compound	space group	case	method	result	experiment
Ru2CuNi	P3m1	-	MACE-MPA-0 (machine-learned potential)	frequency of the lowest Γ-point optical mode (negative values denote imaginary frequencies) 95.34 cm-1	-
ilmenite-type MgO₃Si	-	3 GPa	DFT-PBEsol	second-order elastic constant C33 370.4 GPa; second-order elastic constant C44 109.7 GPa; Poisson's ratio (Hill) 0.248; polycrystalline longitudinal sound velocity 10.10 km/s; polycrystalline shear wave velocity 5.848 km/s; elastic-constant Debye temperature T_D 939.3 K	MgO3Si (akimotoite, R-3) at ambient pressure: Poisson's ratio 0.24, transverse speed of sound 5.89 km/s; MgO3Si (ilmenite structure, R-3) at ambient pressure: C33 382 GPa (298 K); MgO3Si (ilmenite, R-3) at ambient pressure: C44 106 GPa (single crystal), longitudinal speed of sound 10.1 km/s (298 K, isotropic average from elastic moduli), Debye temperature 943 K (from elastic constants, from room-temperature mean sound velocity)
cubic SeZn	-	-	PBE0@PBE	calculated E_g 3.07 eV	band gap 2.67 eV (cubic, 300 K)
2H-S₂Sn	-	6 GPa	DFT (LDA)	atomic volume 19.5 Å³/atom	-
zinc-blende InP	-	-	GW (G0W0 from PBE)	calculated E_g 1.20 eV	band gap 1.35 eV (cubic (-43m))
beta-cristobalite O₂Si	I4̄2d	-	DFT-PBEsol	cell length a 5.003 Å; lattice constant c 7.352 Å; crystal density 2.169 g/cm^3; mean nearest-neighbour (NN) spacing 1.621 Å	a = 5.07, c = 7.17 Å (β-cristobalite); O2Si (hexagonal): density 2650 kg/m³ (298 K)
NWZr	P3m1	-	DFT (LDA)	density of states within about 0.2 eV of the Fermi energy 0.309 states/eV per atom; avg. Fermi velocity v_F 6.392 10⁵ m/s	-
zinc-blende AlP	F-43m	-1.5% biaxial strain in the (001) plane	DFT-HSE06	calculated E_g 2.17 eV	unstrained AlP (zincblende, F-43m): band gap 2.45 eV (298 K, indirect)